Computed values

r²SCAN on r²SCAN+rVV10 geometries run on bare (111)-oriented nickel surface, surface Ni atom (bonded to 9 Ni, and to Cl of the adsorbate; level with the adsorbate-free surface's top heavy atom; one of 7 alike) beside the adsorbed product of the step MoCl5 → MoCl4* + Cl*, coverage 1.20 per nm² (remark: the product may have lower forms) finished: ground-state partial charge on Ni from Bader analysis = 0.12 e, net Bader charge of the core-ionized nickel atom, core-hole charge included = 0.24 e, ground-state local spin moment of Ni = 0.83 Bohr magnetons, Ni atomic spin moment (core-hole state) = -0.03 Bohr magnetons, max–min spread in initial-state Ni 2p3/2 chemical shifts among like atoms = 0.13 eV
r²SCAN run on Ti2CN [I41/amd, tetragonal], interstitial Ni diffusion, an ordered alloy finished: nickel Bader net charge in the minimum-energy state = 0.20 e, magnetic moment of Ni in the lowest-energy state = 0 Bohr magnetons, ΔV_rel (ground state) = 16.0 Å³, shortest Ni-C distance in the lowest-energy state = 1.92 angstrom, shortest Ni-N distance in the lowest-energy state = 1.92 angstrom, shortest Ni-Ti distance in the lowest-energy state = 2.16 angstrom
r²SCAN run on nickel interstitial in amorphous SiOCN with 11% hydrogen, charge 0, mean over cells (remark: the glass is a bond-switching model) finished: QTAIM charge of Ni at the start of migration = -0.02 e, total spin magnetic moment at the initial NEB endpoint = 0.0 Bohr magnetons, nearest-neighbor distance of Ni in the initial state of migration = 1.88 angstrom, elastic strain energy of the glass network at the start of migration = 1.93 eV
r²SCAN run on CoSi2 [Fm-3m, cubic], vacancy-mediated migration of Ni, starting from Ni on Si's site and a vacancy of Si, whose lowest pair has Ni moved to Co's site finished: Bader charge on Ni at the saddle point = -0.22 e, local magnetic moment on Ni in the transition state = 0.02 Bohr magnetons, relaxation volume at the saddle point = -6.0 Å³, shortest Ni-Si interatomic distance at the saddle point = 2.33 angstrom, shortest Ni-Co interatomic distance at the saddle point = 2.54 angstrom
r²SCAN run on Ta4N3 [I4/mmm, tetragonal], Ni_N, vacancy-ordered rock-salt structure, the lowest of the inequivalent sites finished: Bader charge on Ni = -1.50 e, magnetic moment on the Ni atom = 0 Bohr magnetons, relaxation volume = 9.6 Å³, minimum Ni-Ta distance = 2.32 angstrom